DFT results

At the r2SCAN+rVV10 level, Rb2In2As2O [C2/m] shows an effective mass of electrons of 0.18 m_0.

According to r2SCAN+rVV10, BaPdNpTe3 [P21/m, monoclinic] has a d_NN(Pd–Te) of 2.66 Å, a d_NN(Np–Te) of 3.07 Å and a d_NN(Ba–Te) of 3.47 Å.

According to r2SCAN, MoTeO6 [R-3, rhombohedral] has a K_0 of 78 GPa.

At the r2SCAN level, Ti4GaSbN2 [P-6m2, hexagonal] shows a lightness (L*) of 80, a redness (a*) of -4, a color parameter b* of 5 and a CIELAB chroma of 6.

According to HSE06, GePN3 [P21, monoclinic] has a calculated energy band gap of 5.49 eV.

At the r2SCAN level, D88 pentatitanium trisilicide shows a spectral reflectance R(λ) at 450 nm of 49 %, a spectral reflectance R(λ) at 550 nm of 56 %, a spectral reflectance R(λ) at 633 nm of 57 % and a spectral reflectance R(λ) at 650 nm of 57 %.

At the r2SCAN+rVV10 level, LaInBr [R-3m, rhombohedral] shows an average volume of lanthanum atoms by Bader partitioning of 25.0 Å3, an average volume of indium atoms by Bader partitioning of 31.4 Å3 and an average volume of bromine atoms by Bader partitioning of 39.2 Å3.

According to r2SCAN, ordered Hg0.2Cd0.8O [C2/m, monoclinic] has a real part of the dielectric constant at a wavelength of 633 nm of 7.4 and an Im(ε) at 633 nm of 2.6.

At the r2SCAN level, CrIr [Pnma, orthorhombic] shows a mean Bader effective charge Q_B of Cr of 0.92 e and a mean Bader effective charge Q_B of Ir of -0.92 e.

According to r2SCAN+U, La2FeCrO6 [P21/c] has a density-of-states mass of conduction electrons of 7.5 m_0, an effective density of states at the conduction band edge at 300 K of 5.1e+20 per cm³, a gap to the next-higher conduction band in the same spin channel of 0.00 eV, a separation between the spin-up and spin-down conduction band minima of 1.66 eV, a hole effective mass m_p* of 4.9 m_0 and a m_dh* of 6.2 m_0.

According to r2SCAN+U, YIG (YIG) has a bandgap pressure coefficient α_P of -7.0 meV/GPa, a calculated V(dE_g/dV) of 1.15 eV, a calculated direct-gap volume deformation potential a_V of 1.89 eV, a log-log slope of magnetic moment versus volume of 0.10 and a bulk modulus of 165 GPa. When it is measured, the bulk modulus is 163.97 GPa (garnet, cubic, 293 K, adiabatic, from single-crystal elastic constants, ultrasonic pulse).

At the r2SCAN level, CeIrIn [P-62m, hexagonal] shows an In 5s orbital occupancy per atom of 1.1, a DOS-weighted average of E − E_F over occupied In 5s states of -5.84 eV, an In 5p orbital occupancy per atom of 1.9 and a DOS-weighted average of E − E_F over occupied In 5p states of -2.62 eV.